r2SCAN gives interstitial C in V2N [P-31m] (another low site, C takes a site of N and pushes that atom out, C next to 6 V, host N displaced off the lattice sites, 0.02 Å from the nearest ideal N site) (remark: not checked against measurements; the lowest interstitial has a host atom off its site, which may take a high barrier to reach) a relative energy (above r2SCAN's most stable site, which has C next to 6 V and 1 N, host N displaced off the lattice sites; without zero-point energy) of 0.14 eV.

r2SCAN predicts that F_O in amorphous In-Ga-Zn-O (In:Ga:Zn = 2:2:1) (charge +1, as a fluoride ion, with F bonded to In at 2.17 Å, In at 2.26 Å, In at 2.27 Å) (remark: a learned potential made the glass) has a highest harmonic wavenumber of the defect's atoms, with the host held of 383 cm-1 and a Bader charge of that F of -0.79 e.

rev-vdW-DF2 predicts that the reaction of adsorbed BBr with adsorbed H to form adsorbed HBr and adsorbed B on tungsten (110) (remark: not checked against measurements) has a reaction energy (each species adsorbed separately) of 1.74 eV.

HSE06-D3(BJ)//r²SCAN+rVV10 predicts that the reaction SiCl3* → SiCl2* + Cl* (further dissociation; following Si2Cl6 → SiCl3* + SiCl3*; the grafted Si is bonded to one Si of the surface; SiCl3 = trichlorosilyl) on bare Si(100) surface with buckled (asymmetric) dimers ordered p(2×2) (1.18 nm² cell) (remark: not checked against measurements) has a reaction energy of -0.38 eV and a reaction energy (to the product, at the best site found) of -0.85 eV.